Computed values

Calculations on an ordered monolayer of the sulfonic acid C6H6O3S (R-SO3H → RSO3* + ½ H2, R = phenyl) on bare Ni(111) (3.21 molecules per nm², 1 per cell) with rev-vdW-DF2 (remark: not checked against measurements; uncertain by about 0.2 μB) yield a m_spin(coated FM slab) − m_spin(uncoated FM slab) of 0.2 μB per molecule.